With RPBE, we obtain for an isolated Ta adatom at the A-type step (square microfacet) of Ir(111) (remark: the same calculation in r2SCAN+rVV10 missed its lab check on metal adatoms) an adatom binding energy at the foot of the step, relative to the free atom (negative if bound) of -8.905 eV.